Computed values

Crystal	Symmetry	Functional	Magnetic moment [μ_B/atom]
SrTa2O4	Pmmn, orthorhombic	r²SCAN	0.0
ZnGa2S4 (zinc gallium sulfide)	I-42m, tetragonal	r²SCAN	0.0
La4Si2PO8Cl	Pnma, orthorhombic	r2SCAN+rVV10	0.0
Sc2Pt3Bi	P4/mmm, tetragonal	r²SCAN	0.0